Simulation summary

[LAK] RhPb2 in I4/mcm: DOS within ~0.4 eV of E_F = 0.540 states/eV per atom
[AM05] A15 V3Pd, Hf substituting for Pd, 1-in-8 replacement: DOS within ~0.4 eV of E_F = 1.286 states/eV per atom